Simulation summary

## HfZrNiP(001) surface (space group P2_1/m), slab: large
DFT-r2SCAN results
adsorption energy of F by r2SCAN: -3.191 eV

## MnGaAl2(110) surface (space group I4/mmm)
DFT-r2SCAN results
surface energy: 1.13 J/m2

## TiFe6Ge6(10-11) surface (space group P6/mmm)
DFT-r2SCAN results
surface energy: 1.44 J/m2

## NiPdSi2(110) surface (space group Pmc2_1)
RPBE results
remark: on (110), nearest to Si
barrier to splitting gaseous H2 in RPBE: 0.50 eV
transition-state energy for splitting H2 in RPBE: 0.50 eV